According to r²SCAN, the (110) surface of ScHfRuCo in F-43m (8.9 Å film) has an average nearest-neighbor distance of 2.635 angstrom, a slab thickness between the outermost nuclei of 6.968 angstrom and a separation of the closest pair of atoms of 2.561 angstrom.
According to HSE06, a (001) slab of MgSi₂O₅ in Cmcm (14.4 Å thin film) has an average nearest-neighbor distance of 1.698 angstrom, a slab thickness between the outermost nuclei of 13.57 angstrom and a separation of the closest pair of atoms of 1.548 angstrom.
According to r²SCAN, a (112̄0) slab of HgCdS₂ in R3m (6.2 Å thin film) has an average nearest-neighbor distance of 2.487 angstrom, a slab thickness between the outermost nuclei of 4.500 angstrom and a separation of the closest pair of atoms of 2.452 angstrom.
At the rVV10 level, a freestanding sheet of VZrHfS₆ in P312 (1 monolayer) shows an average nearest-neighbor distance of 2.466 angstrom, a thickness d from the bottommost to the topmost atom of 2.893 angstrom and a unit cell dimension a of 6.191 angstrom.
According to r²SCAN, a (100) slab of HfCuP₂ in P4/nmm (10.6 Å thin film) has an average nearest-neighbor distance of 2.445 angstrom, a slab thickness between the outermost nuclei of 9.158 angstrom and a separation of the closest pair of atoms of 2.310 angstrom.
At the r²SCAN level, a (110) slab of In₂SbBi in I4̄2d (9.4 Å thin film) shows an average nearest-neighbor distance of 2.856 angstrom, a slab thickness between the outermost nuclei of 7.739 angstrom and a separation of the closest pair of atoms of 2.827 angstrom.
At the r²SCAN level, a (110) slab of RuTaO₄ in I4₁md (9.6 Å thin film) shows an average nearest-neighbor distance of 1.919 angstrom, a slab thickness between the outermost nuclei of 9.233 angstrom and a separation of the closest pair of atoms of 1.850 angstrom.
At the r²SCAN level, the (100) surface of TiCoNiZn in I-4m2 (7.7 Å film) shows an average nearest-neighbor distance of 2.431 angstrom, a slab thickness between the outermost nuclei of 6.190 angstrom and a separation of the closest pair of atoms of 2.343 angstrom.
At the PBEsol level, a (110)-oriented film of InNiY₂ (thickness: approx. 7 Å, indexing: ordered cell, substitution: Mg for outermost In) shows an average nearest-neighbor distance of 2.901 angstrom, a thickness d from the bottommost to the topmost atom of 4.808 angstrom and a distance from a substituent to the closest unsubstituted atom of the slab of 3.270 angstrom.
According to r²SCAN, a (110) slab of Ru₂Sc₃Mg in P4/mmm (6.8 Å thin film) has an average nearest-neighbor distance of 2.753 angstrom, a slab thickness between the outermost nuclei of 4.655 angstrom and a separation of the closest pair of atoms of 2.600 angstrom.
At the HSE06 level, a (110) slab of TaYN₂O in Pmc2₁ (6.3 Å thin film) shows an average nearest-neighbor distance of 1.997 angstrom, a slab thickness between the outermost nuclei of 6.578 angstrom and a separation of the closest pair of atoms of 1.852 angstrom.
At the r²SCAN level, the (001) surface of YbPtGe in Pnma (3.7 Å film) shows an average nearest-neighbor distance of 2.667 angstrom, a slab thickness between the outermost nuclei of 2.434 angstrom and a separation of the closest pair of atoms of 2.501 angstrom.
At the PBEsol level, a (001) slab of PtU in Cmcm (7.9 Å thin film) shows an average nearest-neighbor distance of 2.613 angstrom, a slab thickness between the outermost nuclei of 5.891 angstrom and a separation of the closest pair of atoms of 2.601 angstrom.
At the r²SCAN level, a (110) slab of AlMn₂Si in P4/mmm (8.1 Å thin film) shows an average nearest-neighbor distance of 2.501 angstrom, a slab thickness between the outermost nuclei of 7.173 angstrom and a separation of the closest pair of atoms of 2.475 angstrom.
At the PBEsol level, a (100) film of Ta3W2Mo (about 8 Å thick (on the ordered crystal's own axes), with Co for the outermost W) shows an average nearest-neighbor distance of 2.574 angstrom, a thickness d from the bottommost to the topmost atom of 7.033 angstrom and a distance from a substituent to the closest unsubstituted atom of the slab of 2.297 angstrom.
At the PBEsol level, a (001)-oriented film of CoTh (ca. 8 Å thick, outermost cobalt exchanged for platinum) shows an average nearest-neighbor distance of 2.720 angstrom, a thickness d from the bottommost to the topmost atom of 6.072 angstrom and a distance from a substituent to the closest unsubstituted atom of the slab of 2.764 angstrom.
At the HSE06+D3 level, a freestanding sheet of HgNO₃I in Pnma (1 monolayer) shows an average nearest-neighbor distance of 1.712 angstrom, a thickness d from the bottommost to the topmost atom of 3.794 angstrom, a unit cell dimension a of 5.359 angstrom and a b-axis lattice constant of 7.305 angstrom.
According to HSE06, the (110) surface of Ag3PTe4 in Pmn21 (11.3 Å film) has an average nearest-neighbor distance of 2.577 angstrom, a slab thickness between the outermost nuclei of 10.09 angstrom and a separation of the closest pair of atoms of 2.446 angstrom.
At the PBEsol level, the (0001) surface of D019 TiCo3 in P63/mmc (8.2 Å film) shows an average nearest-neighbor distance of 2.449 angstrom, a slab thickness between the outermost nuclei of 6.054 angstrom and a separation of the closest pair of atoms of 2.439 angstrom.
According to r²SCAN, a (100) slab of Bi₂Ag₂Sr in P4/nmm (7.1 Å thin film) has an average nearest-neighbor distance of 2.971 angstrom, a slab thickness between the outermost nuclei of 5.502 angstrom and a separation of the closest pair of atoms of 2.800 angstrom.
At the PBEsol level, a (100) slab of PdNa₂Se₂ in Cmc2₁ (3.7 Å thin film) shows an average nearest-neighbor distance of 2.558 angstrom, a slab thickness between the outermost nuclei of 2.089 angstrom and a separation of the closest pair of atoms of 2.342 angstrom.
According to HSE06, a (112̄0) slab of Sn₂Pb₃S₂Se₃ in R3m (6.3 Å thin film) has an average nearest-neighbor distance of 2.655 angstrom, a slab thickness between the outermost nuclei of 4.140 angstrom and a separation of the closest pair of atoms of 2.394 angstrom.
According to r²SCAN, a (101̄0) slab of Al₃CrLa₃Ge₂ in P6̄2m (12.4 Å thin film) has an average nearest-neighbor distance of 2.831 angstrom, a slab thickness between the outermost nuclei of 11.43 angstrom and a separation of the closest pair of atoms of 2.681 angstrom.
According to r²SCAN, the (001) surface of Co8Cu in I4/mmm (5.2 Å film) has an average nearest-neighbor distance of 2.445 angstrom, a slab thickness between the outermost nuclei of 3.648 angstrom and a separation of the closest pair of atoms of 2.427 angstrom.